First-principles data

(100) Ti₆RhCu surface (I4/mmm), 4.3 Å film; PET-MAD-S 1.6 (machine-learned potential); surface energy 1.91 J/m²
(010) Ba₂InPbP surface (P2₁/m), 9.5 Å film; PBEsol (remark: doubtful: the gap is so narrow that the bands may be crossed or inverted); calculated band gap 0.11 eV
(110) Sr₂ZnPAs surface (Cmc2₁), 16.3 Å film; optB88-vdW (remark: doubtful: it includes the strain energy of another functional's geometry); surface energy 1.01 J/m²
MoRu (C2); PET-OMat-S (machine-learned potential); volume 14.8 Å³ per atom
CoAgAl₃ (P3m1), Sn dopant on an Al site (Sn(Al)) (8-fold site), 1 in 18; HSE06; substitution energy 0.49 eV
ordered LaAs₀.₈Sb₀.₂ (Immm), neutral vacant Sb site (Va(Sb)), 50-atom cell; r2SCAN; mean outward shift of the defect site's first shell of neighbours 0.038 Å; largest shift of a host atom 0.074 Å
CaLa₂CBi (P4/mmm), B dopant on a C site (B(C)), 25% B; optB86b-vdW; density of states within about 0.4 eV of the Fermi level 0.578 states/eV per atom
Sc6P3As2Sb (P-1), Sr substituting for Sc (next to 2 As, 3 P and 1 Sb), 1 in 18; r²SCAN+SOC (remark: doubtful: it includes the strain energy of another functional's geometry); substitution energy 1.64 eV
Y3CuSnS7 (P63), Bi substituting for S (site 1 of 3), 1 in 14; r²SCAN+D3(BJ)-ATM; net spin moment of the cell 1 μB; largest spin moment on one atom 0.275 μB
Zn2HfSiO6 (R3); AK13; hole mass (harmonic mean over directions) 3.005 m_e
Sc4N2Se3 (C2/m), (010) surface, 7.3 Å film; HSE06; calculated band gap 2.36 eV
hcp Al (P63/mmc), Zn substituting for Al, 1 in 48; HSE06; density of states within about 0.4 eV of the Fermi level 0.384 states/eV per atom
W₂Mo₂NbCrC₆ (Cm); LDA (remark: doubtful: it includes the strain energy of another functional's geometry); formation energy -0.16 eV per atom
Ga₄BAs₃Sb₂ (Cm); HSE06; calculated widest gap near the Fermi level 0.940 eV; calculated gap between filled and empty levels 0.940 eV
Ge₂BiInTe₅ (P3m1); HSE06; density of states within about 0.4 eV of the Fermi level 0.244 states/eV per atom
Ba₂Mg₆In (C2/m), Sr dopant on a Ba site (Sr(Ba)), 1 in 8; SevenNet-l3i5 (machine-learned potential); substitution energy 0.07 eV
LaWO4 (C2/c); PET-OMAD-S (machine-learned potential); shear modulus (Hill average) 31.28 GPa; Young's modulus (Hill average) 86.31 GPa; highest zone-centre vibration of the computed cell 764.3 cm⁻¹; Poisson's ratio (Hill average) 0.380; longitudinal speed of sound in a polycrystal 4.544 km/s; transverse speed of sound in a polycrystal 2.001 km/s
Ag₃PSe₄ (Pmn2₁), Bi dopant on a Se site (Bi(Se)) (site 1 of 3), 1 in 16; N12 (remark: doubtful); net spin moment of the cell 0.486 μB; largest spin moment on one atom 0.110 μB
(001) ZrGa₂Al₃ surface (C2/c), 15.6 Å film; r2SCAN; surface energy 0.79 J/m²
Hf₂Ge (I4/mcm), Re dopant on a Hf site (Re(Hf)), 1 in 16; HISS; density of states within about 0.4 eV of the Fermi level 0.318 states/eV per atom
Ti2W (P-3m1), neutral Ti-on-W antisite, 27-atom cell; r²SCAN+SOC; density of states within about 0.4 eV of the Fermi level 1.333 states/eV per atom
V₃CoGaSe₈ (R3m), neutral Ga-on-Se antisite defect (Ga(Se)) (next to 1 Co, 1 Ga and 2 V), 26-atom cell, from the pure elements; r2SCAN (remark: doubtful); formation energy 2.04 eV
dichlorodioxomolybdenum(VI), H dopant on an O site (H(O)) (site 2 of 2) in a sheet, 1 in 8; r²SCAN+rVV10 (remark: doubtful: it includes the strain energy of another functional's geometry); substitution energy 3.46 eV
HfTiNi₂Cu₂Ga₂ (P4̄m2), neutral vacant Hf site (Va(Hf)), 32-atom cell; r²SCAN+SOC; density of states within about 0.4 eV of the Fermi level 0.479 states/eV per atom
Rh₃Pt₇ (C2/m); r2SCAN; volume 14.8 Å³ per atom
NiCo₂Pd (P3m1); HSE12s; magnetic moment 1.18 μB per atom
GaPSSe₃ (P1), neutral S-on-Se antisite defect (S(Se)) (site 1 of 3), 36-atom cell; HSE06; calculated widest gap near the Fermi level 2.736 eV; calculated gap between filled and empty levels 2.736 eV
TaNb2Ge2 (P4/mbm); r²SCAN+SOC; density of states within about 0.4 eV of the Fermi level 0.503 states/eV per atom
Pt5Ni3 (P4/mmm); MN15-L; density of states within about 0.4 eV of the Fermi level 1.063 states/eV per atom; spin polarisation near the Fermi level -67.60 %; largest spin moment on one atom 1.101 μB
(110) TiNb₂Mo surface (Fm3̄m), 9.1 Å film; r²SCAN+SOC (remark: doubtful: it includes the strain energy of another functional's geometry); surface energy 2.25 J/m²
MnAu₃, (0001) thin film, about 9 Å thick, with Pt for the outermost Au; HSE06; largest spin moment on one atom 4.585 μB
Sn₂Te₂Se, two-dimensional structure; MS1; calculated gap between filled and empty levels 0.000 eV